Calculated properties

Task: estimate the hybrid DFT (HSE06) result for CoIn (Pm-3m, cubic) (remark: doubtful).
Answer: isotropic shear modulus μ (Hill approximation) 4.92 GPa, E_VRH 14.30 GPa, elastic stiffness constant C11 57.90 GPa, elastic stiffness constant C12 47.08 GPa, elastic stiffness constant C44 4.62 GPa and Poisson's ratio (Voigt–Reuss–Hill average) 0.453

Q: What does PET-OMAD-S+D3(BJ) (machine-learned potential) give for LaInHgS3 (Cmcm, orthorhombic) (-0.5% uniaxial strain along [100])?
A: The V/N is 25.3 A^3/atom.

Task: estimate the PET-MAD-S 1.6 (machine-learned potential) result for Zr3W2 (I4/mmm).
Answer: isotropic shear modulus μ (Hill approximation) 15.31 GPa, E_VRH 43.59 GPa, elastic stiffness constant C11 113.3 GPa, elastic stiffness constant C12 104.4 GPa, elastic stiffness constant C13 73.31 GPa and elastic stiffness constant C33 131.4 GPa

Q: What does DFT (r2SCAN) give for CoNi12Au3 (P4/mmm, tetragonal) (on the lattice of CoNi12Cu3)?
A: The isotropic aggregate VS is 3.001 km s⁻¹ and the Debye temperature (elastic) is 455.9 K.